Crystal  Space group  System  Method  Remark  Average nearest-neighbor distance at the 11-coordinate Se site [Å]
Li₆CSe  P-6m2  at the lattice parameters of Li₆CS  r2SCAN  doubtful  2.585